When Ru2CoCuAl8 (space group No. 123) is calculated with PBEsol, the DOS within ~0.4 eV of EF is 0.409 states/eV per atom.
When a neutral Si vacancy (7-fold site) in Al8C3Si3 (space group P-1) (28-atom cell) is calculated with PBEsol, the DOS within ~0.4 eV of EF is 0.265 states/eV per atom.
When CoAg3 (space group No. 221) is calculated with RPBE (remark: doubtful), the DOS within ~0.4 eV of EF is 0.630 states/eV per atom and the spin polarization near the Fermi level is -56.99 %.
We ran PBEsol on a neutral Ti vacancy in Ba3TaTi2O9 (space group Cmmm) (30-atom cell) and found that its DOS within ~0.4 eV of EF is 0.359 states/eV per atom.
When AgCu2Al (space group No. 156) is calculated with PBE, the DOS within ~0.4 eV of EF is 0.317 states/eV per atom.
We ran LDA on TaTi2Si3C6 (space group No. 156) (remark: doubtful) and found that its DOS within ~0.4 eV of EF is 0.184 states/eV per atom.
We ran AM05 on Zr2TaC2N (space group No. 139) and found that its DOS within ~0.4 eV of EF is 0.289 states/eV per atom.
We ran PBEsol on a vanadium dopant on a Zr site (next to 5 C and 1 N) in TiZrCN (space group No. 99) (V doping level: 25%) and found that its DOS within ~0.4 eV of EF is 0.323 states/eV per atom.
We ran PBE on a S dopant on a P site (S(P)) (site 1 of 2) in Mn2P (space group No. 189) (1-in-9 replacement) and found that its DOS within ~0.4 eV of EF is 0.876 states/eV per atom, its spin polarization near the Fermi level is 27.28 %, its net spin magnetisation per cell is 32.28 Bohr magnetons and its largest single-site spin moment (m_max) is 2.672 Bohr magnetons.
When a neutral vacant As site (Va(As)) (next to 2 As, 2 Hf and 3 Zr) in ordered Hf0.5Zr0.5As2 (space group No. 31) (24 atoms per supercell) is calculated with PBEsol, the DOS within ~0.4 eV of EF is 0.301 states/eV per atom.
We ran SCAN on B substituting for C in Nb2CAs MAX phase (space group P63/mmc) (25% B) and found that its DOS within ~0.4 eV of EF is 0.298 states/eV per atom.
When a neutral Al-on-Cu antisite defect (Al(Cu)) in W2CuAl5 (space group No. 123) (32 atoms per supercell) is calculated with r2SCAN, the DOS within ~0.4 eV of EF is 0.207 states/eV per atom.
When a neutral Nb vacancy (site 2 of 3) in TaNb3N4 (space group Pmm2) (32-atom cell) is calculated with PBEsol, the DOS within ~0.4 eV of EF is 0.245 states/eV per atom.
When F substituting for H in MoH (space group P42/mmc) (6.25% F) is calculated with PBEsol, the DOS within ~0.4 eV of EF is 0.561 states/eV per atom.
We ran r2SCAN on a neutral B interstitial in WC-type NbN (space group P-6m2) (36-atom cell) and found that its DOS within ~0.4 eV of EF is 0.191 states/eV per atom.
We ran PBE on a neutral vacant Zr site (Va(Zr)) in ordered Zr0.5Ti0.5N (space group No. 123) (32 atoms per supercell) and found that its DOS within ~0.4 eV of EF is 0.389 states/eV per atom.
We ran r2SCAN on YRh2 (space group No. 227) and found that its DOS within ~0.4 eV of EF is 0.660 states/eV per atom.
We ran AM05 on CoTe2 (space group No. 58) and found that its DOS within ~0.4 eV of EF is 0.726 states/eV per atom.
We ran r2SCAN on filled skutterudite EuRu4P12 (remark: doubtful) and found that its DOS within ~0.4 eV of EF is 0.294 states/eV per atom and its spin polarization near the Fermi level is 29.45 %.
When CrB-type NiB is calculated with PBEsol, the DOS within ~0.4 eV of EF is 0.308 states/eV per atom.
When a Fe dopant on a Co site (Fe(Co)) in V3Co (space group No. 223) (1-in-8 replacement) is calculated with PBEsol, the DOS within ~0.4 eV of EF is 0.937 states/eV per atom.
We ran PBEsol on a neutral vacant C site (Va(C)) (site 3 of 3) in Hf2Ti4C3N3 (space group No. 1) (24 atoms per supercell) and found that its DOS within ~0.4 eV of EF is 0.332 states/eV per atom.
When Pt5InAs (space group No. 123) is calculated with PBE, the DOS within ~0.4 eV of EF is 0.255 states/eV per atom.
We ran r2SCAN+rVV10 on HfPtS2Te2 (space group No. 6) and found that its DOS within ~0.4 eV of EF is 0.147 states/eV per atom.
When Au2InGa2 (space group P63/mmc) is calculated with r2SCAN+D4, the DOS within ~0.4 eV of EF is 0.303 states/eV per atom.
When a two-dimensional (2D) nanosheet of PdTa2TeS2Se3 is calculated with r2SCAN, the DOS within ~0.4 eV of EF is 0.134 states/eV per atom.
We ran PBEsol on a neutral Sc-on-Sn antisite in ScLiSn (space group F-43m) (24-atom cell) and found that its DOS within ~0.4 eV of EF is 0.590 states/eV per atom.
We ran PBEsol on a neutral vanadium-on-Ir antisite defect (site 1 of 2) in VIr3 (space group No. 139) (32 atoms per supercell) and found that its DOS within ~0.4 eV of EF is 0.795 states/eV per atom.
When Au substituting for Mg (site 7 of 7) in Mg14ZnGa (space group Amm2) (1 in 28) is calculated with r2SCAN+D4, the DOS within ~0.4 eV of EF is 0.354 states/eV per atom.
We ran r2SCAN on a Nd dopant on a La site (Nd(La)) in LaB6 (space group No. 221) (1-in-4 replacement) and found that its DOS within ~0.4 eV of EF is 0.126 states/eV per atom.
When ordered Sn0.3Ge0.3Si0.4 (space group No. 160) is calculated with PBE, the DOS within ~0.4 eV of EF is 0.068 states/eV per atom.
When an As dopant on a Sn site (As(Sn)) in CdB4Sn (space group No. 47) (As doping level: 12.5%) is calculated with r2SCAN, the DOS within ~0.4 eV of EF is 0.257 states/eV per atom.